[r²SCAN] Rh8CuNi in P4/mmm, at 8 GPa: reflectivity at 589 nm = 81.22 %, real part of the complex refractive index at 589 nm = 2.115, absorption index k at 589 nm = 5.946, real part of the complex refractive index at 193 nm = 0.775, absorption index k at 193 nm = 2.115
[GGA-PBEsol] Nb5Mn4Rh in P4/mmm: reflectivity at 589 nm = 65.67 %, real part of the complex refractive index at 193 nm = 0.803, absorption index k at 193 nm = 2.904
[r²SCAN] MgHg3S2Se2 in R3m: reflectivity at 589 nm = 24.74 %, real part of the complex refractive index at 589 nm = 2.858, absorption index k at 589 nm = 0.553, real part of the complex refractive index at 193 nm = 2.312, absorption index k at 193 nm = 1.577
[r²SCAN] Sc4Ru in R-3m: reflectivity at 589 nm = 47.92 %, real part of the complex refractive index at 589 nm = 3.386, absorption index k at 589 nm = 2.602, real part of the complex refractive index at 193 nm = 0.951, absorption index k at 193 nm = 1.978
[r²SCAN] VMo2 in P2_1/m: reflectivity at 589 nm = 60.36 %, real part of the complex refractive index at 193 nm = 0.845
[r²SCAN] Cu2InAlSe4 in Ama2: reflectivity at 589 nm = 26.55 %, real part of the complex refractive index at 589 nm = 3.011, absorption index k at 589 nm = 0.555, real part of the complex refractive index at 193 nm = 2.311, absorption index k at 193 nm = 2.001
[r²SCAN] AlB3NP3 in Pm: reflectivity at 589 nm = 26.16 %, real part of the complex refractive index at 589 nm = 3.081, absorption index k at 589 nm = 0.187, real part of the complex refractive index at 193 nm = 2.908, absorption index k at 193 nm = 2.941
[EV93] CoTi3Cu4 in P4mm, +5.4% shear strain between [110] and [001]: reflectivity at 589 nm = 60.05 %, real part of the complex refractive index at 589 nm = 2.718, absorption index k at 589 nm = 3.659, real part of the complex refractive index at 193 nm = 1.088, absorption index k at 193 nm = 1.939
[HSE06+BSE] Al3InN4 in Pm-3m: reflectivity at 589 nm = 17.02 %, real part of the complex refractive index at 589 nm = 2.405
[r²SCAN+rVV10] MoSn2S2Se4 in P3m1, at a pressure of 6 GPa: reflectivity at 589 nm = 30.64 %, real part of the complex refractive index at 589 nm = 3.312, absorption index k at 589 nm = 0.712, real part of the complex refractive index at 193 nm = 2.114, absorption index k at 193 nm = 2.411
[HSE06+BSE] CaSbO3 in R-3: reflectivity at 589 nm = 20.70 %, real part of the complex refractive index at 589 nm = 2.670
[r²SCAN] SbTeSe3 in P2_1/m, at a pressure of 1.5 GPa (remark: doubtful: the cell's symmetry or starting geometry may have kept it from a lower structure): reflectivity at 589 nm = 40.78 %, real part of the complex refractive index at 589 nm = 2.846, absorption index k at 589 nm = 2.105, real part of the complex refractive index at 193 nm = 1.196, absorption index k at 193 nm = 1.705
[GAM] SnAsTe3 in P2_1/m: reflectivity at 589 nm = 55.95 %, real part of the complex refractive index at 589 nm = 3.983, absorption index k at 589 nm = 3.367, real part of the complex refractive index at 193 nm = 0.823, absorption index k at 193 nm = 1.803
[GGA-PBEsol] Ti6TlInN2 in P4/mmm: reflectivity at 589 nm = 55.11 %, real part of the complex refractive index at 589 nm = 4.796, real part of the complex refractive index at 193 nm = 1.341, absorption index k at 193 nm = 2.342
[r²SCAN] Ru3Co2Al5 in R-3m, at 6 GPa: reflectivity at 589 nm = 40.31 %, real part of the complex refractive index at 589 nm = 2.862, absorption index k at 589 nm = 2.065, real part of the complex refractive index at 193 nm = 2.482, absorption index k at 193 nm = 1.388
[r²SCAN] Ge3Si3C4 in Imm2, shear strain of +0.75% between the [010] and [100] directions: reflectivity at 589 nm = 18.64 %, real part of the complex refractive index at 589 nm = 2.457, absorption index k at 589 nm = 0.360, real part of the complex refractive index at 193 nm = 2.893, absorption index k at 193 nm = 2.650